Calculated properties

## B2 RuAl in Pm-3m, (110) surface, 10.6 Å film
r2SCAN results
E_vac − E_F: 4.77 eV

## ZrSiS(100) in P4/nmm, t_film = 5.3 Å
PBE results
E_vac − E_F: 4.40 eV

## Al2Cu, (101) film, about 10 Å thick
PBE results
E_vac − E_F: 4.52 eV

## Mo3Nb2(010) in C2/m, t_film = 13.5 Å
optB88-vdW results
E_vac − E_F: 4.72 eV

## NbScS2Se2 in C2/m, 2D sheet, 2 layers thick
vdW-DF-C09 results
E_vac − E_F: 5.84 eV

## Pd2GeSi(100) in Pmma, t_film = 9.8 Å
PBEsol results
E_vac − E_F: 4.75 eV

## SnGeS2Te2, 2D sheet
PBEsol results
remark: doubtful
E_vac − E_F: 5.26 eV

## HfTiCN(11-20) in R3m, t_film = 7.9 Å
PBE results
E_vac − E_F: 3.29 eV

## VTiO4(100) in I-4m2, t_film = 5.6 Å
PBE results
E_vac − E_F: 4.71 eV

## NbTiO4(010) in Cmmm, t_film = 3.4 Å
PBE results
E_vac − E_F: 5.25 eV

## NbN, (11-20)-oriented film, ca. 9 Å thick, outermost niobium exchanged for hafnium
PBEsol results
E_vac − E_F: 4.15 eV

## TiZrN2(10-10) in R-3m, t_film = 3.6 Å
LDA results
E_vac − E_F: 3.28 eV